Computed values

crystal, symmetry, case, theory, remark, result
Ti, "P63/mmc, #194", "freestanding 3.01-nm-thick (0001)-oriented thin film, thickness of 13 atomic planes", r2SCAN, "magnetic here, unlike the bulk, perhaps spuriously", relaxed interlayer spacing (layers 1 and 2 from the top) 2.198 Å; relaxed interlayer spacing (layers 2 and 3 from the top) 2.405 Å; relaxed interlayer spacing (layers 3 and 4 from the top) 2.285 Å
clean (0001) surface of ruthenium, -, "band of the antisymmetric deformation of CH3 bonded to Al (2 modes per cell) at the reacting site after the step AlMe3 → AlMe2* + Me*, 1.0 nm² supercell", rev-vdW-DF2, not checked against measurements; the product may have lower forms, "infrared intensity (per cell, field normal to the surface) 0.3 km/mol"
Ti2AlC, P63/mmc, "La migration by the vacancy mechanism, on Al's site, paired with a vacancy of Al", r2SCAN, -, Bader charge of La (in the lowest state) 0.13 e; magnetic moment of La (in the lowest state) 0 μB; relaxation volume (in the lowest state) 9.5 Å³; shortest La-Ti distance (in the lowest state) 2.63 Å; shortest La-Al distance (in the lowest state) 3.07 Å
Al8SbAs7, "F-43m, #216", "point defect W_Al, ordered alloy, 16e Wyckoff site, As3Sb1 coordination, average bond length 2.49 Å, defect-favouring growth limit, μ_W = 0 eV and μ_Al = -0.54 eV referenced to the pure elements", r2SCAN with HSE06 band edges, not checked against measurements, formation energy with Fermi level at valence band top (charge +3) 2.70 eV; formation energy with Fermi level at valence band top (charge +2) 2.40 eV; formation energy with Fermi level at valence band top (charge +1) 2.32 eV; formation energy with Fermi level at valence band top (charge 0) 3.62 eV; formation energy with Fermi level at valence band top (charge -1) 5.60 eV; formation energy with Fermi level at valence band top (charge -2) 7.34 eV
clean GaAs(111)B-2×2, -, "reaction Zn(CH3)2(g) → ZnCH3* + CH3* (dissociative adsorption) at two atoms of one trimer (bare As and bare As), 1.66 nm² cell", rev-vdW-DF2//r2SCAN+rVV10, not checked against measurements, adsorption energy before reaction (negative if bound) -0.25 eV; reaction energy (from the separated reactants to the product) -0.64 eV
amorphous indium-zinc oxide (2:1 In:Zn), -, "O atom (bonded to 4 In; 2.84 Å from the defect) at an O vacancy (charge +2; the missing O was bonded to 3 In and 1 Zn; nearest metals In at 2.3 Å, In at 2.5 Å, In at 2.6 Å, In at 2.8 Å and Zn at 2.9 Å)", r2SCAN, such values missed their lab check; a learned potential made the glass; includes a lasting rearrangement of the glass, quadrupole coupling C_Q of ¹⁷O -2.10 MHz; field-gradient asymmetry η 0.75
MoOCl4 adsorbed on Si-terminated Mo3Si(110) precovered with 14.8 O per nm², -, 1.35 nm² cell, RPBE//rev-vdW-DF2, "the same calculation in rev-vdW-DF2 missed its lab check on clean surfaces; the surface itself rearranges; an adsorbed state may be short-lived; only a state on top of the layer, and a chemisorbed one may have been missed; it may split as it lands; the layer has a lower arrangement that the search missed", adsorption energy (negative if bound) 0.28 eV
GaP, "F-43m, #216", "Si substituting for P at the P-core 60° perfect dislocation, Burgers vector 1/2⟨110⟩, line along ⟨110⟩, glide plane (111), core structure: glide set, with a 5/7 ring and a single period, one defect per 15.4 Å of line", dielectric-dependent r2SCAN hybrid on r2SCAN geometries, "the same calculation in r2SCAN missed its lab check in Si; includes the potential of a charged line, which depends on the cell", "binding energy to the dislocation (positive if they attract, Fermi level at mid-gap, charge +1 at the core and -1 in the bulk) 0.92 eV"
bixbyite-structure In2O3(111) fluorinated to 3.4 F per nm², -, "ligand transfer F* + HBr → Br* + HF, which hands Br to a top In atom (originally bonded to 3 O and 3 F), surface unit cell of 1.78 nm²", transition-state theory on ωB97M-V//r2SCAN+rVV10, r2SCAN+rVV10 missed its lab check on barriers; a barrierless path may exist, "log10 of the rate of crossing the barrier in s⁻¹ (from the gas at 1 Torr, per free site, 150 °C) -1.1; log10 of the rate of crossing the barrier in s⁻¹ (from the gas at 1 Torr, per free site, 250 °C) -0.5; log10 of the rate of crossing the barrier in s⁻¹ (from the gas at 1 Torr, per free site, 350 °C) 0.0"
T-phase (P42/nmc) HfO2 (001) film with 6 layers of metal ions and vacuum on both sides, -, "Miller indices referred to a 3.6 × 3.6 × 5.2 Å cell, 1 NH3 adsorbed per 25 Å² surface cell on each side", r2SCAN on r2SCAN+rVV10 geometries, "not checked against measurements; the film left that phase as it relaxed, and what it became depends on the search; the bare film is only metastable", "energy change from the bare film (per NH3 taken up, negative if favorable) -1.681 eV"
"AlInSSe2 monolayer of the α-In2Se3 structure type, stacked Se-Al-S-In-Se upward from the bottom", -, "relaxed starting from the polar arrangement, bottom metal 4-fold, top metal 6-fold coordinated", r2SCAN, not checked against measurements, lattice constant 3.888 Å; thickness between its outer atomic planes 6.23 Å; height of the middle anion above the metals' mean 0.260 Å; out-of-plane 2D polarization (positive upward) -14.07 pC/m; electrostatic potential step (vacuum above minus below) -1.589 V
alpha-Al2O3, R-3c, "Mg on Al's site next to N on O's site, charge +1, spin 1/2, about C1 symmetry, nucleus: Mg with 5 O at 1.85 to 2.22 Å and 1 N at 2.15 Å, part of the defect, 2.15 Å from the atom with the most spin", HSE06, the isotropic part lacks core polarization, principal ²⁵Mg hyperfine value (smallest in size) 1.67 MHz; principal ²⁵Mg hyperfine value (middle in size) 2.98 MHz; principal ²⁵Mg hyperfine value (largest in size) 3.25 MHz
(101) surface of α-cristobalite SiO2 with a single-silanol density of 4.9 nm⁻², -, "C atom (in C6H18ClInSbSi2; bonded to 3 H and Si; one of 6 alike) of the adsorbed product of the step O-InCl2* + Sb(SiMe3)3 → O-InCl(Sb(SiMe3)2)* + SiMe3Cl (earlier: InCl3 monomer binds at O-H and loses Cl as HCl), adsorption density 0.61 nm⁻²", r2SCAN ΔSCF on r2SCAN+rVV10 geometries, "its lab check passed, but had no case like this; the product may have lower forms; less sure, as electrons probably drifted into a level that the hole pulls down", "core-level C 1s binding energy (from the vacuum level of the adsorbate-free surface, calibrated to one measured line) 289.74 eV"
Si2H6* → SiH3SiH2* + H* on Mo(321) precovered with 6.3 I/nm², -, 1.11 nm² surface supercell, optB88-vdW//rev-vdW-DF2, "the same calculation in rev-vdW-DF2 missed its lab check on clean surfaces' barriers; the layer rearranges into a higher form than its reference, and a lower one may exist; an adsorbate has partly split; the saddle is mainly another motion than the bond's breaking", reverse activation barrier from the separately adsorbed products 1.01 eV
a Si dangling bond (backed by two Si and one O) near the interface of HfSiO4 on Si(001), -, "0.7 Å into the Si from interface 1, the upper (001) face of Si against HfSiO4, total charge 0, reaction: Si-H → H in one of that atom's back bonds", HISS, one path at one site in one model; the end is hardly a minimum; the same calculation in HSE06 missed its lab check, reverse barrier 0.05 eV; reaction energy (final less initial state) 2.19 eV
bare Cu(100), -, "ordered monolayer of the sulfonic acid C12H26O3S (R-SO3H → RSO3* + ½ H2, R = dodecyl), 5.26 molecules per nm², 2 per cell", r2SCAN+rVV10 on rev-vdW-DF2 geometries, this kind of calculation missed its lab check; such changes were mostly too negative, change in work function on coating -0.59 eV
antipolar Pbca phase of Hf0.75Zr0.25O2 with 6.25% Si substitution on the cation sublattice, -, "0 GPa, Hf23Zr7Si2O64 quasirandom supercell, single configuration", HSE06 on r2SCAN+rVV10 geometries, not checked against measurements, energy relative to the polar Pca21 phase 23.1 meV per formula unit
"rearranged form of amorphous InGaZnO4 with OH, after adsorbing 5.2 HCl per nm²", -, "reaction HCl(g) → HCl(surface, split or whole), 1.16 nm² cell", HSE06//r2SCAN+rVV10, "not checked against measurements; a rebuilt layer, which a real surface needn't reach; one patch of a glass that a learned potential made", mean reaction energy (from zero up to this coverage) -1.34 eV; mean reaction energy (from 3.4 per nm² up to this coverage) -1.27 eV
amorphous gallium-zinc oxide (1:2 Ga:Zn), -, "Zn atom (bonded to 4 O at 1.89 to 2.02 Å) (the higher in coupling of 2 such), pristine, quenched model 7", r2SCAN, such values missed their lab check; a learned potential made the glass, quadrupole coupling C_Q of ⁶⁷Zn 26.3 MHz; field-gradient asymmetry η 0.69
bare InP(110), -, "N atom (bonded to H and 2 Si, and to In of the surface) of intact adsorbed SiMe3(NHSiMe3), coverage 0.68 per nm²", r2SCAN+rVV10, -, bond length N-H 1.03 Å; bond length N-Si 1.81 Å; bond length N-In (to the surface) 2.50 Å; height above the adsorbate-free surface's top heavy atom 1.7 Å
R-3c α-Ga2O3 with 1.04% F_O (F concentration 6.5×10²⁰ cm⁻³), -, "periodic neutral impurities, r2SCAN lattice of the undoped host, spin-orbit coupling neglected", LAK on r2SCAN geometries, not checked against measurements, "dopant scattering potential for electrons (rms matrix element times cell volume, between states 0.59 Å⁻¹ apart and 1.04 eV from the band edge) 48 eV Å³"
"Zr silicate Zr-O scission by OH⁻ (Zr(OSiH3)2(OH)-OSiH3 cluster, aqueous phase)", -, "microsolvated by 3 additional H2O, c(etchant) = 1 mol/L, bond hydrolysis", PBE0-D3(BJ)/SMD//B3LYP-D4, "this method missed its lab check; the change with temperature is unreliable; the vibrations don't confirm a saddle; the metal has fewer neighbors than in many solids, so may react far more easily than its film; the metal may hold too few waters; ωB97M-V's barriers on metals are below measured ones; forms with a further bridge, which can be much lower, were left out", "log10 of the Eyring rate per bond in s⁻¹ (80 °C, 1 mol/L of etchant) 5.8"
bare β-Si3N4 (0001) surface, -, "C atom (in C10H29N5Ta; bonded to 2 H and N, and to Si of the surface) of reacted Ta(NMe2)5 (split into C8H23N4Ta (on N and Si), H (on N) and C2H6N (on Si)), adsorption density 0.67 nm⁻²", r2SCAN ΔSCF on r2SCAN+rVV10 geometries, "not checked against measurements; the surface is metastable, as it has a lower form; other products may be lower", core-level C 1s binding-energy shift (relative to C bonded to 3 H and N in gaseous Ta(NMe2)5) -0.42 eV; initial-state part of the C 1s shift (relative to C bonded to 3 H and N in gaseous Ta(NMe2)5) 1.16 eV; final-state (screening) part of the C 1s shift (relative to C bonded to 3 H and N in gaseous Ta(NMe2)5) -1.58 eV
"vacant As site close to the coherent, pseudomorphic In0.5Ga0.5As/InP(001) interface", -, "6.6 angstroms inside the In0.5Ga0.5As from interface 1, at a site with 2 Ga and 2 In bonds", TASK, one site in one model; a metastable level in HSE06; the same calculation in HSE06 missed its lab check, transition level above valence band of In0.5Ga0.5As (+1/0) 0.68 eV